DFT results

vdW-DF2 predicts that BaO6Sn4Sr (space group Amm2, no. 38) has an electron effective mass m* of 0.33 mₑ.

optB88-vdW predicts that RbTlIn2I2Cl2 (space group P2/m) (remark: doubtful) has an electron effective mass m* of 0.45 mₑ.

rVV10 gives a freestanding sheet of GeSe (space group R-3m, no. 166) (4-layer-thick film) (remark: doubtful: the gap is so narrow that the bands may be inverted) an electron effective mass m* of 0.13 mₑ.

HSE06+D3 predicts that a freestanding sheet of Hf2S6Sn (space group P-31m, no. 162) (2-layer-thick film) has an electron effective mass m* of 0.36 mₑ.

r2SCAN gives Hf3S12Sn4Zr (space group Pm, no. 6) (remark: doubtful) an electron effective mass m* of 0.78 mₑ.

HSE06 gives Cd4At7Cl (space group P1) an electron effective mass m* of 0.27 mₑ.

GLLB-SC predicts that BiI2S2Sb (space group Pmn2_1, no. 31) has an electron effective mass m* of 0.40 mₑ.

LDA gives Mg2SeTe (space group P4/mmm, no. 123) an electron effective mass m* of 0.23 mₑ.

optB88-vdW gives NiSiO3 (space group C2/c) (remark: doubtful) an electron effective mass m* of 7.83 mₑ.

r²SCAN+D3(BJ) predicts that a sheet of Hf2ZrS2Se4 (space group C2/m) (2 layers) (remark: doubtful) has an electron effective mass m* of 0.40 mₑ.

r2SCAN predicts that Al3As3GaSb (space group P3m1, no. 156) has an electron effective mass m* of 0.12 mₑ.

SG4 gives a freestanding sheet of BiSbSnTe4 (space group P2/m, no. 10) (1 layer thick) an electron effective mass m* of 0.10 mₑ.

PBEsol+D3 predicts that S3SnZn (space group R-3, no. 148) has an electron effective mass m* of 0.14 mₑ.

TPSS gives AsNbO8Yb2 (space group I-4m2, no. 119) an electron effective mass m* of 0.65 mₑ.

LDA gives CsPSSe2 (space group Immm, no. 71) (remark: doubtful) an electron effective mass m* of 1.11 mₑ.

PBEsol predicts that AgBaLuS3 (space group Cmcm, no. 63) has an electron effective mass m* of 0.64 mₑ.